Computed values

crystal; symmetry; system; theory; a-axis length [angstrom]; c [angstrom]; average of the 12 shortest interatomic distances from the doping site [angstrom]; change in cell volume per atom [%]
Au5Ag4; I4/mmm; Hg substituting for Au (next to 4 Ag and 8 Au), 1 in 15; DFT (r2SCAN); 8.737; 4.132; 2.939; 0.894